First-principles data

We ran PBEsol on Li substituting for Al in V2AlC MAX phase (P63/mmc) (1 in 8) and found that its average DOS within approximately ±0.4 eV of the Fermi level is 0.558 states/eV per atom.